Computed values

Ti4Zn2N [Fd-3m] by r²SCAN => states at the Fermi level 0.69 per eV per atom
Y4Ni3Pt [Pmm2] by r²SCAN => states at the Fermi level 0.73 per eV per atom
NiInGa [F-43m] by r²SCAN => states at the Fermi level 0.41 per eV per atom
IrCu3 [R-3m] by r²SCAN => states at the Fermi level 0.51 per eV per atom
Ti4MnRh5 [P4/mmm] by r²SCAN => states at the Fermi level 0.86 per eV per atom
CuIn2Se4 [C2/m] by r2SCAN+rVV10 => states at the Fermi level 0.19 per eV per atom
Y3TaRu4 [P4/mmm] by r²SCAN => states at the Fermi level 0.35 per eV per atom
TiCuAs2 [P4/nmm] by r²SCAN => states at the Fermi level 0.47 per eV per atom
CoIr5Al6 [Cmmm] by r²SCAN => states at the Fermi level 0.17 per eV per atom
ordered Ta1.5Nb1.5B2 [Amm2] by r²SCAN => states at the Fermi level 0.25 per eV per atom
Sr3Bi2F [Pnma] by r2SCAN+rVV10 => states at the Fermi level 0.21 per eV per atom
Ca2Ga5Sn [Cmcm] by r²SCAN => states at the Fermi level 0.31 per eV per atom
Sc2Rh3Sn [P-3m1] by r²SCAN => states at the Fermi level 0.72 per eV per atom
Sr3Ni2P3 [Cmcm] by r²SCAN => states at the Fermi level 0.29 per eV per atom
Zr5AgPb3 [P6_3/mcm] by r²SCAN => states at the Fermi level 0.82 per eV per atom
Ca2Cu3AgP4 [P-4m2] by r²SCAN => states at the Fermi level 0.34 per eV per atom
Ra4Au [Pm-3m] by r²SCAN => states at the Fermi level 0.47 per eV per atom
Sc8SbTe3 [Pm] by r²SCAN => states at the Fermi level 0.68 per eV per atom
Ca2Pd2Ag [C2/c] by r²SCAN => states at the Fermi level 0.29 per eV per atom
MnRh6SiAs3 [P-6m2] by r²SCAN => states at the Fermi level 0.41 per eV per atom
Ce2NbReN6 [P2_1/c] by r²SCAN => states at the Fermi level 0.53 per eV per atom
Nb4CP2 [P-62m] by r²SCAN => states at the Fermi level 0.51 per eV per atom
Sr2Rh2CuGe3 [Amm2] by r²SCAN => states at the Fermi level 0.50 per eV per atom
Sc5Re24 [I-43m] by r²SCAN => states at the Fermi level 0.46 per eV per atom
Ba2SrPd2 [Immm] by r²SCAN => states at the Fermi level 0.51 per eV per atom
Ba3ScTa2O9 [P-3m1] by r²SCAN => states at the Fermi level 0.21 per eV per atom
CaYCo2Si4 [Amm2] by r²SCAN => states at the Fermi level 0.51 per eV per atom
Y3Au8Al3 [C2/m] by r²SCAN => states at the Fermi level 0.40 per eV per atom
Ti3Fe8Al [R3m] by r²SCAN => states at the Fermi level 0.59 per eV per atom
YPt2Zn [R-3m] by r²SCAN => states at the Fermi level 0.34 per eV per atom
CaLaY2Bi4 [P2/m] by r2SCAN+rVV10 => states at the Fermi level 0.38 per eV per atom
Mg2In3Bi [P-1] by r²SCAN => states at the Fermi level 0.35 per eV per atom